First-principles data

r²SCAN gives BaSc2S4 (Cmcm, No. 63) (at 300 K) an a-axis lattice thermal conductivity of a single 100 nm grain of 3.1 W/mK, a grain-interior phonon thermal conductivity parallel to b at 100 nm grain size of 1.4 W/mK and a phonon thermal conductivity in the c direction inside one 100 nm grain of 2.1 W/mK.
r²SCAN predicts that Mg2V2O7 (C2/c) (at 600 K) has an a-axis lattice thermal conductivity of a single 100 nm grain of 1.7 W/mK, a grain-interior phonon thermal conductivity parallel to b at 100 nm grain size of 1.7 W/mK and a phonon thermal conductivity in the c direction inside one 100 nm grain of 2.2 W/mK.
r²SCAN+rVV10 predicts that SrAt2 (P-3m1, No. 164) (at 300 K) has an a-axis lattice thermal conductivity of a single 100 nm grain of 0.91 W/mK, a grain-interior phonon thermal conductivity parallel to b at 100 nm grain size of 0.91 W/mK and a phonon thermal conductivity in the c direction inside one 100 nm grain of 0.34 W/mK.
r²SCAN gives Sr4OF6 (P42/nmc) (at 600 K) an a-axis lattice thermal conductivity of a single 100 nm grain of 2.2 W/mK, a grain-interior phonon thermal conductivity parallel to b at 100 nm grain size of 2.2 W/mK and a phonon thermal conductivity in the c direction inside one 100 nm grain of 2.0 W/mK.
r²SCAN+U predicts that Ca3MnO4 (C2/m) (at 300 K) has an a-axis lattice thermal conductivity of a single 100 nm grain of 3.7 W/mK, a grain-interior phonon thermal conductivity parallel to b at 100 nm grain size of 4.8 W/mK and a phonon thermal conductivity in the c direction inside one 100 nm grain of 3.7 W/mK.
r²SCAN+U gives NaLaCoWO6 (P21, No. 4) (at 600 K) an a-axis lattice thermal conductivity of a single 100 nm grain of 1.7 W/mK, a grain-interior phonon thermal conductivity parallel to b at 100 nm grain size of 1.8 W/mK and a phonon thermal conductivity in the c direction inside one 100 nm grain of 1.4 W/mK.
r²SCAN gives Ra3In2O5Cl2 (I4/mmm, No. 139) (at 300 K) an a-axis lattice thermal conductivity of a single 100 nm grain of 2.3 W/mK, a grain-interior phonon thermal conductivity parallel to b at 100 nm grain size of 2.3 W/mK and a phonon thermal conductivity in the c direction inside one 100 nm grain of 0.56 W/mK.
r²SCAN gives Ca2Nb2O7 (P21, No. 4) (at 600 K) an a-axis lattice thermal conductivity of a single 100 nm grain of 2.1 W/mK, a grain-interior phonon thermal conductivity parallel to b at 100 nm grain size of 1.6 W/mK and a phonon thermal conductivity in the c direction inside one 100 nm grain of 1.2 W/mK.
r²SCAN+rVV10 predicts that CdS (R3m, No. 160) (at 300 K) has an a-axis lattice thermal conductivity of a single 100 nm grain of 5.0 W/mK, a grain-interior phonon thermal conductivity parallel to b at 100 nm grain size of 5.0 W/mK and a phonon thermal conductivity in the c direction inside one 100 nm grain of 4.5 W/mK.
r²SCAN+rVV10 predicts that TcCl4 (Pbca, No. 61) (at 300 K) has an a-axis lattice thermal conductivity of a single 100 nm grain of 1.5 W/mK, a grain-interior phonon thermal conductivity parallel to b at 100 nm grain size of 0.51 W/mK and a phonon thermal conductivity in the c direction inside one 100 nm grain of 0.42 W/mK.
r²SCAN+U predicts that VP2O7 (P21) (at 600 K) has an a-axis lattice thermal conductivity of a single 100 nm grain of 2.2 W/mK, a grain-interior phonon thermal conductivity parallel to b at 100 nm grain size of 1.6 W/mK and a phonon thermal conductivity in the c direction inside one 100 nm grain of 1.8 W/mK.
r²SCAN+U predicts that SrVO(PO4) (C2/c) (at 300 K) has an a-axis lattice thermal conductivity of a single 100 nm grain of 3.2 W/mK, a grain-interior phonon thermal conductivity parallel to b at 100 nm grain size of 2.9 W/mK and a phonon thermal conductivity in the c direction inside one 100 nm grain of 3.4 W/mK.
r²SCAN+rVV10 gives Sn3Se2S2 (C2/m, No. 12) (at 300 K) an a-axis lattice thermal conductivity of a single 100 nm grain of 0.98 W/mK, a grain-interior phonon thermal conductivity parallel to b at 100 nm grain size of 3.4 W/mK and a phonon thermal conductivity in the c direction inside one 100 nm grain of 0.77 W/mK.
r²SCAN+U gives VSiF6 (R-3, No. 148) (at 300 K) an a-axis lattice thermal conductivity of a single 100 nm grain of 5.7 W/mK, a grain-interior phonon thermal conductivity parallel to b at 100 nm grain size of 5.7 W/mK and a phonon thermal conductivity in the c direction inside one 100 nm grain of 7.2 W/mK.
r²SCAN+rVV10 predicts that Sr2TeSe (R-3m, No. 166) (at 600 K) has an a-axis lattice thermal conductivity of a single 100 nm grain of 2.8 W/mK, a grain-interior phonon thermal conductivity parallel to b at 100 nm grain size of 2.8 W/mK and a phonon thermal conductivity in the c direction inside one 100 nm grain of 3.1 W/mK.
r²SCAN gives YIn(PO4)2 (I-4m2, No. 119) (at 300 K) an a-axis lattice thermal conductivity of a single 100 nm grain of 4.7 W/mK, a grain-interior phonon thermal conductivity parallel to b at 100 nm grain size of 4.7 W/mK and a phonon thermal conductivity in the c direction inside one 100 nm grain of 6.0 W/mK.